First-principles data

Compound  Symmetry  System  Functional  Remark  Result  experiment
Ta2VC3  P-3m1, #164  -  LDA (VWN)  -  density of states within about 0.2 eV of the Fermi level 0.404 states/eV per atom  -
In2Ga2As3F3  R3, #146  -  r2SCAN meta-GGA  -  density of states within about 0.2 eV of the Fermi level 0.183 states/eV per atom  -
Ge2Ga2S5  P-3m1, #164  -  r2SCAN meta-GGA  -  density of states within about 0.2 eV of the Fermi level 0.083 states/eV per atom  -
ilmenite TiFeO3  R-3  -1.2% biaxial strain in the (0001) plane  DFT-LDA  -  density of states within about 0.2 eV of the Fermi level 0.363 states/eV per atom; spin polarisation near the Fermi level -100 %; largest spin moment on one atom 3.632 μB; energy relative to the unstrained cell 3.488 meV/atom; mean in-plane stress, positive in tension -4.785 GPa  unstrained TiFeO3 (R-3): ordered moment 4 μB (for Fe, approximate, neutron diffraction)
FeNiZnSn  P4mm, #99  -  rSCAN  -  density of states within about 0.2 eV of the Fermi level 0.528 states/eV per atom; mean Fermi velocity 3.572 10⁵ m/s; spin polarisation near the Fermi level -42.71 %; largest spin moment on one atom 2.843 μB  -
ordered PtGe0.5Si0.5  Pmc2_1, #26  +0.75% shear, axes [100] and [001]  DFT (PBE)  -  density of states within about 0.2 eV of the Fermi level 0.247 states/eV per atom; energy relative to the unstrained cell 0.134 meV/atom; shear stress 0.372 GPa  -
cubic Mn3Ga  Fm-3m, #225  -1% isotropic strain within the (001) plane  DFT (PBE)  not the ground state; doubtful  density of states within about 0.2 eV of the Fermi level 1.076 states/eV per atom; spin polarisation near the Fermi level -23.69 %  -
Cu3Se2  Cmm2, #35  -  vdW-DF-C09  -  density of states within about 0.2 eV of the Fermi level 0.839 states/eV per atom  -
Li2Lu  Fd-3m  on the lattice of Li2La  DFT (PBEsol)  -  density of states within about 0.2 eV of the Fermi level 0.887 states/eV per atom  -
NbV2MoS6  R3  +1.5% biaxial strain in the (0001) plane, other dimensions held  DFT (PBEsol)  -  density of states within about 0.2 eV of the Fermi level 0.657 states/eV per atom; spin polarisation near the Fermi level 19.97 %; largest spin moment on one atom 0.760 μB; energy relative to the unstrained cell 4.353 meV/atom; mean in-plane stress, positive in tension 3.182 GPa  -
Co2NiCu  P-6m2, #187  -  r2SCAN meta-GGA  -  density of states within about 0.2 eV of the Fermi level 0.920 states/eV per atom; mean Fermi velocity 3.181 10⁵ m/s; spin polarisation near the Fermi level -70.08 %; largest spin moment on one atom 1.970 μB  -
Ni  Fm-3m  -  r2SCAN meta-GGA  -  density of states within about 0.2 eV of the Fermi level 1.212 states/eV per atom; mean Fermi velocity 3.591 10⁵ m/s; spin polarisation near the Fermi level -77.03 %; largest spin moment on one atom 0.846 μB  ordered moment 0.6 μB (fcc, for Ni, 0 K, neutron diffraction)
PdCoSi2  P4/mmm, #123  -  r2SCAN meta-GGA  -  density of states within about 0.2 eV of the Fermi level 0.629 states/eV per atom; mean Fermi velocity 4.406 10⁵ m/s  -
HfNb2N3  I4/mmm, #139  +0.5% isotropic strain within the (110) plane  DFT (PBEsol)  -  density of states within about 0.2 eV of the Fermi level 0.413 states/eV per atom; energy relative to the unstrained cell 1.028 meV/atom; mean in-plane stress, positive in tension 3.212 GPa  -
Cd3SeTe2  P-3m1  -  DFT-LDA  -  density of states within about 0.2 eV of the Fermi level 0.374 states/eV per atom  -
MgAl2CGe  P3m1, #156  +1.2% [0001] uniaxial strain  SCAN  -  density of states within about 0.2 eV of the Fermi level 0.147 states/eV per atom  -
Nb  Fm-3m, #225  -  PW91  -  density of states within about 0.2 eV of the Fermi level 1.543 states/eV per atom; mean Fermi velocity 4.866 10⁵ m/s  -
fcc Cu  -  -  DFT-LDA  -  density of states within about 0.2 eV of the Fermi level 0.288 states/eV per atom; mean Fermi velocity 11.86 10⁵ m/s  -
ScZnTlC2  P-4m2, #115  at a pressure of 10 GPa  RPBE  doubtful  density of states within about 0.2 eV of the Fermi level 0.130 states/eV per atom  -
PbVH8  Amm2  -  DFT (PBE)  not the ground state  density of states within about 0.2 eV of the Fermi level 0.330 states/eV per atom; spin polarisation near the Fermi level 56.31 %; largest spin moment on one atom 2.453 μB  -
TbCoAgB2  I-4m2, #119  -  r2SCAN meta-GGA  -  density of states within about 0.2 eV of the Fermi level 0.631 states/eV per atom; spin polarisation near the Fermi level -32.42 %; largest spin moment on one atom 5.965 μB  -
MgNbPBr  Pmm2, #25  same cell size and shape as MgVPBr  DFT (PBE)  -  density of states within about 0.2 eV of the Fermi level 1.024 states/eV per atom; mean Fermi velocity 2.012 10⁵ m/s  -
Hf2InC MAX phase  P6_3/mmc, #194  -  DFT (PBEsol)  -  density of states within about 0.2 eV of the Fermi level 0.245 states/eV per atom  -
ordered SnS0.5Se1.5  P3m1, #156  -  DFT (PBE)  -  density of states within about 0.2 eV of the Fermi level 0.416 states/eV per atom  -